Simulation summary

| Compound | Space group | Case | Theory | Calculated band gap [eV] |
|---|---|---|---|---|
| MgGeNP | P3m1 | +2% uniaxial strain along [11-20], other dimensions held | LAK | 1.83 |
| K3Cl2I | #187 | pressurized to 6 GPa | DFT (PBE) | 3.59 |